DFT results

Within r2SCAN, Gd2W2O9 in Pbcn, #60 is found to have a net magnetization of 0.00 μB/atom.
Nb2Rh2InSb in I-42d, #122 was studied in r2SCAN, where its cell volume per atom equals 19.5 Å^3/atom.
Within r2SCAN, Ca6Pd2N in P2_1/c, #14 is found to have an E_f of -0.64 eV atom⁻¹.
Within r2SCAN, Mg3AuAl3Si2 in P-62m, #189 is found to have a density of states at the Fermi energy including spin-orbit interaction of 0.20 per eV per atom.
ZnSO4·4H2O in P21/c was studied in r²SCAN+rVV10 shifted to the HSE06 gap, where its refractive index (589 nm, nearly ⊥ bc plane) equals 1.55, its index of refraction at 589 nm for light polarized 7° from the c-axis equals 1.56 and its real part of the refractive index for E ∥ b at 589 nm equals 1.57.
Within r2SCAN, Sc2SnAs in Cmcm is found to have a density of states at the Fermi energy including spin-orbit interaction of 0.37 per eV per atom.
AuAlTe2 in P42/m was studied in r²SCAN+rVV10, where its shear modulus equals 6.7 GPa, its Young modulus equals 17.5 GPa, its Poisson's ratio ν equals 0.30, its theoretical density equals 5.99 g/cm3, its inverse volume compressibility equals 14.6 GPa and its universal anisotropic index equals 2.8.
Within r²SCAN+U, Zn3Ni4Sb2O12 in C2/c, #15 is found to have an abs(m_spin) on Ni (SOC) of 1.68 Bohr magnetons.
Within r2SCAN, Ce3ONSe2 in C2/m, #12 is found to have a nearest-neighbour Ce–N distance of 2.21 angstrom, a nearest-neighbour Ce–O distance of 2.38 angstrom and a nearest-neighbour Ce–Se distance of 2.95 angstrom.
Cs3LiPu2S6 in C2/m, #12 was studied in r²SCAN+rVV10, where its convex hull distance ΔE_hull equals 29 meV per atom, its cohesive energy per atom equals 4.17 eV atom⁻¹, its theoretical density equals 5.27 g/cm3 and its energy of formation including the spin-orbit interaction equals -1.707 eV atom⁻¹.
InCrTeO6 in P-31c, #163 was studied in r²SCAN+U, where its electron band mass equals 0.37 mₑ.
Within r2SCAN, DyTaO4 in P2/c, #13 is found to have an energy separation between the two highest valence bands of 0.10 eV.
Within r2SCAN, MnZnGa2 in P4/mmm is found to have an intraband plasma frequency of 5.55 eV, a vF,rms of 9.00 ×10⁵ m/s, a figure of merit ρ0λ of 15.3 ×10⁻¹⁶ Ω m², a minimum unscreened plasma frequency of 5.53 eV, a largest principal plasma frequency of 5.60 eV and a ρλ along the most favorable axis of 15.3 ×10⁻¹⁶ Ω m².
Within r²SCAN+rVV10, C12H19Ga in P-1, #2 is found to have a convex hull distance ΔE_hull of 102 meV per atom, a cohesive energy per atom of 4.46 eV atom⁻¹ and a theoretical density of 1.40 g/cm3.
Within r2SCAN, WMoCr in P3m1, #156 is found to have a nearest-neighbour Mo–Cr distance of 2.60 angstrom, a nearest-neighbour W–Cr distance of 2.60 angstrom and a nearest-neighbour W–Mo distance of 2.66 angstrom.
Mg8RhPd2 in C2/m, #12 was studied in r2SCAN, where its hyperbolic spectral bandwidth Δ(ħω) equals 0.00 eV and its ⟨ε2^inter⟩ (800–2500 nm) equals 41.
Within r2SCAN, YMn10Fe2 in C2221 is found to have a mean Bader basin volume V_Bader of Y of 15.5 Å³, a mean Bader basin volume V_Bader of Mn of 15.0 Å³ and a mean Bader basin volume V_Bader of Fe of 15.3 Å³.
Within r2SCAN, SrY3Zn4 in P4/mmm, #123 is found to have a Sr 4d PDOS at EF (states/eV/Sr atom) of 0.68, an Y 4d PDOS at EF (states/eV/Y atom) of 1.11 and a Zn 3d PDOS at EF (states/eV/Zn atom) of 0.013.
Within r2SCAN, RbAu(SO4)2 in C2/m, #12 is found to have a hole eff. mass (b direction) of 1.7 mₑ and an effective hole mass along a direction tilted 12° from the normal to the b–c plane of 27 mₑ.
SnBi in Fmmm, #69 was studied in r²SCAN+rVV10, where its reflectance at a wavelength of 450 nm equals 74 %, its reflectance at a wavelength of 550 nm equals 73 %, its reflectance at a wavelength of 633 nm equals 80 % and its reflectance at a wavelength of 650 nm equals 81 %.
BaAg2VS4 in I222, #23 was studied in r2SCAN, where its μ_V equals 0.96 Bohr magnetons and its μ_S equals -0.03 Bohr magnetons.
Within r2SCAN, Y4Ag2AuAl in R-3m is found to have a free-carrier plasma energy without interband screening of 3.58 eV, a lowest principal unscreened plasma frequency of 3.48 eV, a lowest plasmon energy of 11.81 eV, a −ε1/ε2 at 633 nm of 0.06, a solar absorptivity of the opaque material of 45 % and a luminous transmittance of a 10 nm thick film of 37 %.
Sc2MgMo in Pmmm was studied in r2SCAN, where its Im ε_inter at ħω = 0.5 eV equals 71, its Im ε_inter at ħω = 0.75 eV equals 63, its Im ε_inter at ħω = 1 eV equals 31, its Im ε_inter at ħω = 1.25 eV equals 20, its Im ε_inter at ħω = 1.5 eV equals 16 and its Im ε_inter at ħω = 2 eV equals 16.
Cu2ZnSiSe2S2 in C2 was studied in r2SCAN, where its ∂Eg/∂p equals 60.4 meV/GPa, its calculated slope of Eg versus the natural logarithm of volume equals -4.81 eV, its calculated rate of change of the minimum vertical gap with the natural logarithm of volume equals -4.81 eV and its inverse volume compressibility equals 79.7 GPa.